{"formula": "AgCuCdSiTe4", "sg": "I-4, tetragonal", "xc": "r2SCAN", "remark": "without LO-TO splitting", "ω_max(Γ) [cm⁻¹]": 345}
{"formula": "Nb2Ta2CN2", "sg": "Imm2, orthorhombic", "xc": "PBEsol", "lowest zone-center optical phonon frequency (negative if imaginary) [cm⁻¹]": 115.7, "electron-phonon coupling constant λ": 0.755, "300 K electron mean free path [nm]": 3.594}
{"formula": "SnPbC3Si3", "sg": "Pm, monoclinic", "xc": "r2SCAN", "transverse wave speed cT in a polycrystalline solid [km/s]": 2.463, "θD^el [K]": 323.0}
{"formula": "cesium niobium oxide CsNbO3", "sg": "R3m, rhombohedral", "xc": "MACE-MPA-0 (machine-learned potential)", "remark": "without LO-TO splitting", "ω_max(Γ) [cm⁻¹]": 646}
{"formula": "Sr3AsCl3", "sg": "Pm-3m, cubic", "xc": "r2SCAN", "volume per atom [Å^3/atom]": 32.3}
{"formula": "beryllium sulfide BeS", "sg": "P-3m1, trigonal", "case": "(0001) in-plane biaxial strain of -3%", "xc": "r2SCAN+D3(BJ)", "lowest zone-center optical phonon frequency (negative if imaginary) [cm⁻¹]": 176.2}
{"formula": "Pt4SiGe3", "sg": "Cm, monoclinic", "xc": "r2SCAN", "ΔEf [eV atom⁻¹]": -0.34}
{"formula": "NbMoSeTe3", "sg": "P3m1, trigonal", "case": "(0001) in-plane biaxial strain of -1.5%", "xc": "LDA", "net magnetic moment μ [μB per atom]": 0.00}
{"formula": "Zr3N2S", "sg": "P63/mmc, hexagonal", "xc": "r2SCAN", "ΔEf [eV atom⁻¹]": -1.86}
{"formula": "Sr-Cd-In-Sn compound SrCdIn2Sn", "sg": "I4mm, tetragonal", "xc": "SevenNet-0 (machine-learned potential)", "volume per atom [Å^3/atom]": 29.8}
{"formula": "silver aluminum indium oxide Ag2AlInO4", "sg": "C2/m, monoclinic", "xc": "PET-OMAD-S (machine-learned potential)", "volume per atom [Å^3/atom]": 12.8}
{"formula": "Si", "sg": "Ia-3", "case": "+1.5% uniaxial strain along [001]", "xc": "GFN1-xTB (tight binding)", "remark": "without LO-TO splitting", "ω_max(Γ) [cm⁻¹]": 381, "experimental value": "unstrained Si (diamond, Fd-3m): highest zone-centre phonon 520.2 cm⁻¹ (single crystal, 298 K, Raman scattering)"}